Calculated properties

orthorhombic disilicon dinitride oxide (Si2N2O) (space group Cmc2_1, #36), vanadium-on-Si substitution, charge 0, spin 1/2, about C1 symmetry, nucleus: V with 1 O at 1.75 Å and 3 N at 1.84 to 1.85 Å, part of the defect and with the most spin by PBEsol on HSE06 geometries (remark: transition-metal guests' couplings missed their lab check; the orbital term is left out, and may be large) => dipolar ⁵¹V hyperfine coupling T (A∥ = a_iso + 2T) -85.5 MHz
scission of the Si–Si bond in the Si native oxide model cluster SiH(OSiH3)(SiH3)-SiH3 by aqueous HF2⁻, 3 added explicit waters, c(etchant) = 1 mol/L, along the associative path by ωB97M-V/SMD//B3LYP-D4 (remark: this method missed its lab check) => gas-phase electronic contribution to the activation free energy at 25 °C -29.7 kJ/mol, contribution of implicit solvation to the free energy of activation at 25 °C 43.8 kJ/mol, contribution of the zero-point energy change to the free energy of activation at 25 °C -1.2 kJ/mol, thermal enthalpy term in the activation free energy at 25 °C -0.9 kJ/mol, -TΔS term in the Gibbs free energy barrier at 25 °C 56.0 kJ/mol
monoclinic hafnium oxide (space group P2_1/c, #14), Al-on-Hf substitution paired with a Lu-on-Hf substitution (Al_{Hf}–Lu_{Hf}), charge -1, spin 1/2, about C1 symmetry, nucleus: Al with 6 O at 1.85 to 2.16 Å, part of the defect, 1.89 Å from the atom with the most spin by r2SCAN on HSE06 geometries (remark: this charge is never the stable one; the isotropic part lacks core polarization) => isotropic ²⁷Al HFCC -13.1 MHz, ²⁷Al anisotropic hyperfine constant b (A∥ = a + 2b) 0.73 MHz
alpha-cristobalite SiO2 (101) surface carrying 4.9 × 10¹⁴ single silanols/cm², band of the torsion of SH bonded to Mo (one mode per cell) at the reacting site after the step O-MoCl4* + H2S → O-MoCl3(SH)* + HCl (earlier: MoCl5 binds at O-H and loses Cl as HCl), 1.6 nm² surface cell by r2SCAN+rVV10 (remark: not checked against measurements; the product may have lower forms) => out-of-plane IR intensity per cell 12 km/mol
antiparallel MgCl2/GaS heterobilayer with AbbA BaC stacking (MgCl2 on top), stacking listed bottom to top, anions in uppercase, layers strained to a common in-plane lattice constant by DFT (LDA) (remark: not checked against measurements) => theoretical E_gap 2.39 eV
cubic Y2O3 (space group Ia-3), Si on Y's site, charge +2, spin 1/2, on the Y site with 6 O at a mean 2.28 Å, about C1 symmetry, nucleus: Si with 4 O at 1.68 to 1.69 Å, part of the defect, 2.97 Å from the atom with the most spin by hybrid DFT (HSE06) (remark: the isotropic part lacks core polarization) => ²⁹Si isotropic hyperfine coupling constant 2.39 MHz, axial spin-dipolar term b of the ²⁹Si A-tensor (A∥ = a_iso + 2b) -0.49 MHz
β-Si3N4(0001) at a coverage of 6.0 F nm⁻² plus 6.0 NH nm⁻², ligand transfer F* + SiCl(CH3)3 → Cl* + SiF(CH3)3, which hands Cl to a top Si atom (originally bonded to 3 N and 1 F), 1.50 nm² supercell by ωB97M-V//r2SCAN+rVV10 with a CCSD(T) cluster correction (remark: r2SCAN+rVV10 missed its lab check on barriers) => intrinsic activation energy (relative to the adsorbed reactant) 2.55 eV, relative energy of the transition state, with the separated reactants as zero 2.06 eV, reverse barrier from the adsorbed products 2.43 eV, overall energy barrier, desorption included (largest energy rise from any state to any later state) 2.55 eV
tetragonal C1 N1 Ti2 (space group I4_1/amd, #141), Cr at an interstitial site (Cr_{i}), chemically ordered alloy by DFT (r2SCAN) (remark: not checked against measurements) => solution energy of Cr relative to bulk Cr 7.45 eV
AbA AbA-stacked bilayer of WSSe (Se-W-S from the bottom) over WSSe (S-W-Se from the bottom), P⊥ = 1 GPa, sites bottom → top, anions uppercase by r2SCAN+rVV10 (remark: not checked against measurements) => stacking energy (enthalpy) relative to AbA BcB 92.73 meV per unit cell, spacing of the atomic planes bounding the van der Waals gap 3.731 Å
additional N atom in a-Ti35Al15N50, in one cell, at the most stable site, with nearby atoms Al 1.84, Ti 1.89, Ti 2.06, Ti 2.26, Ti 2.40 Å away, without zero-point energy by DFT (r2SCAN) (remark: not checked against measurements; a learned potential made the glass) => energy of solution per solute atom at the most favorable site with respect to gas-phase N2 -2.50 eV
a-InGaZnO (In:Ga:Zn = 2:2:1), O atom (neighbours Zn at 1.94 Å (which has 4 O), Zn at 1.97 Å (5 O), In at 2.04 Å (6 O)), undefected host, quenched structure no. 8, broadening width 1 eV, energies corrected to reproduce the experimental peak in ZnO by r2SCAN with a full core hole (remark: such values missed their lab check; a learned potential made the glass) => leading-edge position of the O K-edge XAS at σ_abs = 0.25 Mb 531.15 eV, normalized first moment of the O K-edge XAS spectrum over 528–548 eV 538.68 eV, energy position of peak 1 of 6 in the O K-edge X-ray absorption near-edge structure 533.6 eV, energy of the 2nd of 6 maxima in the oxygen K-edge X-ray absorption spectrum 535.7 eV, O K-edge photoabsorption peak location (no. 3 of 6) 538.0 eV, photon energy of the 4th of 6 absorption maxima at the oxygen K edge 539.5 eV
elementary step *BOC(CH3)(CHC(CH3)(O)) → *acac + *B over Ir(100), acac: acetylacetonate by harmonic transition-state theory on RPBE//rev-vdW-DF2 (remark: the barrier may be too low, as DFT didn't follow the whole path) => log10 kf(200 °C) in s⁻¹ 3.3, log10 kf(300 °C) in s⁻¹ 5.1, log10 kf(400 °C) in s⁻¹ 6.4, log10 of the reverse rate coefficient in s⁻¹ per surface site at 300 °C, for unit coverages of the reacting species 6.5
clean Al(111) single-crystal surface, ordered monolayer of the thiol C6H5F9S (R-SH → RS* + ½ H2, R = 1H,1H,2H,2H-perfluorohexyl) by BEEF-vdW on rev-vdW-DF2 geometries (remark: this kind of calculation missed its lab check) => surface density that minimises the energy per adsorbed molecule (2.42, 2.9 and 3.63 compared) 3.63 molecules/nm²
α-alumina, Mg-on-Al substitution paired with a N-on-O substitution (Mg_{Al}–N_{O}), +1 charge state, S = 1/2, symmetry close to C1 by hybrid DFT (HSE06) => spin population summed over all Al atoms 0.02 electrons, spin population summed over all Mg atoms 0.01 electrons, spin population summed over all N atoms 0.74 electrons, spin population summed over all O atoms 0.23 electrons
amorphous InGaZnO4 of low density (5.24 g/cm³), 15 O atoms (those within 4 Å of the defect) at an O vacancy with one H 2.3 Å away (charge +1; as H on metal; the missing O was bonded to 1 In, 1 Ga and 1 Zn; the metals nearest to the vacant site are In at 2.1 Å, Zn at 2.4 Å, Ga at 3.3 Å, In at 3.5 Å and Zn at 3.7 Å) by DFT (r2SCAN) (remark: not checked against measurements; a learned potential made the glass; includes a lasting rearrangement of the glass; without the cell's charged background, about 0.2 eV higher per unit of positive charge) => initial-state contribution to the mean oxygen 1s binding-energy shift from the same atoms in the absence of the defect -0.05 eV
pristine Si0.5Ge0.5(100) with buckled dimers in a p(2×2) arrangement, Cl atom (in Cl3Si; bonded to Si; one of 3 alike) of reacted SiCl4 (split into Cl3Si (on Ge) and Cl (on Si)), θ = 0.82 nm⁻² by PBEsol ΔSCF on r2SCAN+rVV10 geometries (remark: not checked against measurements; one random arrangement of the alloy; other products may be lower) => Cl 2p3/2 XPS chemical shift referenced to the Cl atom bonded to Si in the free SiCl4 molecule -2.06 eV